Q: What does r2SCAN give for KHO(010) surface in P2₁/c (9.8 Å slab)?
A: The calculated band-gap energy is 3.61 eV.

Q: What does HSE06 give for the (110) surface of CaCoTeO5 in C2/c (10.1 Å film)?
A: The calculated band-gap energy is 3.03 eV.

Q: What does MS-PBEl give for Hf₂Cu₂GeSiBi₂ in P4̄m2?
A: The calculated band-gap energy is 0.00 eV.

Task: estimate the r²SCAN+D3(BJ)-ATM result for the (100) surface of CaYSe2F in P4/nmm (7.9 Å film).
Answer: calculated band-gap energy 1.30 eV

Q: What does HSE06 give for the (311) face of Sc₃Ga intermetallic in Pm3̄m (7.8 Å slab)?
A: The calculated band-gap energy is 0.00 eV.

Q: What does HISS+SOC give for ordered In₀.₂Ga₀.₈As(100) surface in I4̄m2 (8.1 Å slab)?
A: The calculated band-gap energy is 1.81 eV.
Experimentally, In0.2Ga0.8As (alloy, F-43m) has a band gap of 1.13 eV (film, 300 K, direct; epitaxial single crystal on (100) GaAs, n = 1e17-1e18 cm-3, electroreflectance).

Task: estimate the LDA result for the (110) surface of Ti3Zn2Ga in P4/mmm (5.9 Å film).
Answer: calculated band-gap energy 0.00 eV

Q: What does TASK give for KSnH in Ama2?
A: The calculated band-gap energy is 1.57 eV.

Q: What does PBEsol give for the gadolinium platinum aluminum germanide GdPtAl₄Ge₂ in C2/m?
A: The calculated band-gap energy is 0.00 eV.

Task: estimate the PBEsol result for the (11-20) surface of RhPt3 in R-3m (12.4 Å film).
Answer: calculated band-gap energy 0.00 eV

Task: estimate the HSE06 result for the (100) face of CoPdNi intermetallic in C2/m (5.3 Å slab).
Answer: calculated band-gap energy 0.00 eV

Task: estimate the HSE06 result for La3BiS2 in P-3m1.
Answer: calculated band-gap energy 0.00 eV

Task: estimate the HSE06 result for the (100) face of CuInGa₃ intermetallic in P2₁/m (11.9 Å slab).
Answer: calculated band-gap energy 0.00 eV

Task: estimate the HSE12 result for the (100) face of iron(II) selenate (FeSeO₄) in Pmn2₁ (11.9 Å slab) (remark: not the ground state; doubtful: the cell isn't fully relaxed).
Answer: calculated band-gap energy 3.78 eV

Q: What does HSE06 give for Ba₄IrCuZn₂ intermetallic in P6̄m2?
A: The calculated band-gap energy is 0.00 eV.

Q: What does r2SCAN give for Sn2Ge3SiC2 in Pm?
A: The calculated band-gap energy is 0.00 eV.

Q: What does HSE06 give for GdZnPO in R-3m?
A: The calculated band-gap energy is 2.00 eV.

Q: What does HSE06 give for the scandium gallium aluminum nitride ScGa₃Al₂N₆ in P2?
A: The calculated band-gap energy is 4.19 eV.

Q: What does PBEsol give for the indium gallium aluminum nitride In₂GaAl₂N₅ in F222 (remark: doubtful: it relaxed to a cell whose proportions differ from the given one's by over 8%)?
A: The calculated band-gap energy is 0.97 eV.

Q: What does WC give for the (110) surface of TiTe4 in P4/mcc (13.7 Å film)?
A: The calculated band-gap energy is 0.00 eV.

Q: What does HSE06 give for the (100) surface of CaCuAl in Pnma (7.0 Å film)?
A: The calculated band-gap energy is 0.00 eV.

Q: What does HSE06 give for the (0001) face of aluminum phosphide AlP₃ in R3̄m (9.1 Å slab)?
A: The calculated band-gap energy is 1.04 eV.

Task: estimate the PBEsol result for the (110) face of zirconium nitride Zr₄N in Cmce (11.1 Å slab).
Answer: calculated band-gap energy 0.00 eV

Q: What does PBEsol+DMFT give for Sc₄MnCu₃ intermetallic in Pmmm?
A: The calculated band-gap energy is 0.00 eV.

Task: estimate the HSE06 result for the molybdenum tin oxide MoSn₂O₆ in P4₂/mnm.
Answer: calculated band-gap energy 1.59 eV

Q: What does LDA give for the platinum palladium telluride Pt₅PdTe₁₂ in C2/m?
A: The calculated band-gap energy is 0.00 eV.

Q: What does r2SCAN give for the (010) surface of CsNa2H2F in Immm (4.6 Å film)?
A: The calculated band-gap energy is 4.02 eV.

Task: estimate the HSE06 result for TiNi5 in F-43m.
Answer: calculated band-gap energy 0.00 eV

Q: What does HLE16 give for the (010) surface of Si in P21/m (7.7 Å film, hydrogen-capped)?
A: The calculated band-gap energy is 2.50 eV.
In the lab, bulk Si (diamond, Fd-3m) shows a band gap of 1.11 eV (298 K).

Q: What does MS-PBEl give for the zirconium titanium nickel germanide ZrTiNi₂Ge₂ in P4̄m2?
A: The calculated band-gap energy is 0.65 eV.

Task: estimate the HSE06 result for the (010) surface of TiCu3O4 in Cm (4.4 Å film).
Answer: calculated band-gap energy 0.00 eV
In the lab, bulk TiCu3O4 (phase not stated) shows an optical gap of 2.15 eV ((Ahν)^1/2 plot, UV-Vis DRS Tauc plot).

Q: What does HSE06+D3(BJ) give for silicon monotelluride (SiTe) in Cmc2₁?
A: The calculated band-gap energy is 1.15 eV.
Experiment gives SiTe (amorphous) an optical gap of 1.24 eV (mobility edge to mobility edge transition, pump-probe reflectivity).